First-principles data

low-density amorphous structure of InGaZnO4 at 4.75 grams per cubic centimetre, O atom (bonded to 2 In and 1 Zn at 1.89 to 2.07 Å), sample 4, generated by quenching, no defect introduced by HSE06 on r²SCAN geometries (remark: such values missed their lab check; a learned potential made the glass) → ¹⁷O quadrupole coupling C_Q (eQV_zz/h) 5.41 MHz
bare Ru(0001) surface, reaction [C3H8N]* + Hf(NMe2)4 → NMe2* + [C3H8N]Hf(NMe2)3* (Hf(NMe2)4 = tetrakis(dimethylamido)hafnium) at a full inhibitor layer of trimethylamine (bound by NMe3 → C3H8N* + ½ H2; 3.2 per nm²), less one molecule per cell,, cell footprint 1.57 nm² by rev-vdW-DF2//r²SCAN+rVV10 (remark: not checked against measurements) → reaction energy with the products still adsorbed, referenced to the separated reactants -0.11 eV
Sc + Ta system (two neutral atoms in free space), lowest state found, E(AB) − E(A) − E(B) by scalar-relativistic LDA (remark: not checked against measurements; lacks spin-orbit coupling, which matters here) → energy relative to the separated atoms at R = 1.6 Å 2.856 eV, energy relative to the separated atoms at R = 1.8 Å -1.825 eV, energy relative to the separated atoms at R = 2 Å -3.377 eV, energy relative to the separated atoms at R = 2.2 Å -3.564 eV
aqueous [Fe(C5H7O2)(H2O)4]²⁺, octahedral, sextet, ligand bound by 2 carbonyl O; ligand, in any protonation state: acetylacetonate by ωB97M-V/SMD//B3LYP-D4 with 12 explicit outer waters → summed IAO partial charge of the outer waters 0.60 e
amorphous Si3N4 with 4.3 NH2 and 4.3 NH per nm², reaction NH2* + BuCCH → C6H9* + NH3 (BuCCH = 1-hexyne), 1.16 nm² cell, gas at 10 Pa by transition-state theory on ωB97M-V//r²SCAN+rVV10 (remark: r2SCAN+rVV10 missed its lab check on sticking probabilities; its edge-sharing tetrahedra may be unusually reactive; one patch of a glass that a learned potential made; the slab has a lower form; with estimated vibrations) → log10 of the forward rate constant from the adsorbed state (s⁻¹) at 250 °C -7.0
amorphous SiO2 with 4.1×10¹⁴ OH/cm², reaction Ru(C6H6)(chd) → Ru(C6H6)* + chd (Ru(C6H6)(chd) = (benzene)(1,3-cyclohexadiene)ruthenium) at a full inhibitor layer of bis(dimethylamino)dimethylsilane (bound by SiMe2(NMe2)2 + H* → SiC4H12N* + C2H7N; 2.1 per nm²), less one molecule per cell,, cell footprint 1.45 nm² by ωB97M-V//r²SCAN+rVV10 (remark: not checked against measurements; one patch of a glass that a learned potential made; other bonds change too; the reference layer relaxed to a lower form; the slab has a lower form) → energy of the separated products relative to the separated reactants 1.28 eV
amorphous Al2O3 with 7.2 F atoms/nm², C atom (in CH3; bonded to 3 H, and to Al of the surface) of reacted InMe3 (split into C2H6In (on F) and CH3 (on Al)), surface concentration Γ = 0.90 nm⁻² by r²SCAN on r²SCAN+rVV10 geometries (remark: one small patch, and a learned potential made the glass; the surface is metastable, as it has a lower form; other products may be lower) → ground-state partial charge on C from Bader analysis -0.73 e, Bader atomic charge q(C) in the core-hole final state, hole charge counted -1.39 e, screening electrons gained by the adsorbate with the core hole (Bader count, which overstates charge transfer) 0.17
clean AlAs(110), band of the symmetric C-H stretch of CH3 bonded to C (3 modes per cell) at the reacting site after the step AsH2C(CH3)3(g) → AsHC(CH3)3* + H* (at two bonded surface atoms (bare Al and bare As)), cell covering 1.4 square nanometres by rev-vdW-DF2 (remark: the product may have lower forms) → average interatomic distance in the bonds that stretch 1.106 angstrom
perovskite (SrTiO3)_8 containing 1 substitutional Zn at Sr positions, stress-free, space group Amm2, pseudocubic axes a ≤ b ≤ c by r²SCAN+rVV10 (remark: this method missed its lab check; the cell is polar, so this may be a frozen ferroelectric's response; omits the quantum motion that keeps real SrTiO3 non-polar) → frequency of the a-polarised soft phonon 86 1/cm, soft-mode frequency (E ∥ b) 160 1/cm, soft-mode frequency along the c axis 160 1/cm, relative weight of the soft mode in the phonon part of the permittivity (E ∥ a) 0.48, soft-mode fraction of the ionic dielectric constant along b 0.13, soft-mode dielectric strength normalised to the sum over all polar phonons (E ∥ c) 0.13
a-Ga-Zn-O (cation ratio Ga:Zn = 1:5), O atom (bonded to 3 Zn; to 4 Zn without the defect; 4.00 Å from the defect) at an O vacancy (charge 0; the missing O was bonded to 4 Zn; nearest metals Zn at 1.5 Å, Zn at 1.6 Å, Zn at 2.3 Å, Zn at 2.4 Å and Zn at 3.6 Å) by LAK on r²SCAN geometries (remark: such values missed their lab check; a learned potential made the glass; the sign means little, as η is near 1) → ¹⁷O quadrupole coupling C_Q (eQV_zz/h) -2.49 MHz
m-HfO2, zirconium substitutional on hafnium adjacent to the nitrogen interstitial, charge +3, C1 symmetry, local vibrational mode: the highest of 2 by DFT (r2SCAN) (remark: its lab check passed, but had no case like this; the structure may be metastable in r2SCAN) → harmonic vibrational frequency 1029 1/cm, vibrational wavenumber in the harmonic approximation using a cell with 96 sites and a single k point 1029 1/cm, harmonic vibrational frequency with the defect's ¹⁴N replaced by ¹⁵N 1004 1/cm
bimolecular gas-phase abstraction step H + Al(CH3)3 → Al(CH2)(CH3)2 + H2 by transition-state theory with Eckart tunneling on PW6B95-D3(BJ)//ωB97X-D3(BJ) → log10 rate constant (cm3 molecule-1 s-1, 100 °C, high-P limit) -12.8, log10 rate constant (cm3 molecule-1 s-1, 200 °C, high-P limit) -12.2, log10 rate constant (cm3 molecule-1 s-1, 300 °C, high-P limit) -11.8, log10 rate constant (cm3 molecule-1 s-1, 400 °C, high-P limit) -11.5